## Pt2S3 (C2/m), P substituting for S (site 3 of 3), 1 in 18
HSE06+D3(BJ) results
remark: doubtful
substitution energy: 0.23 eV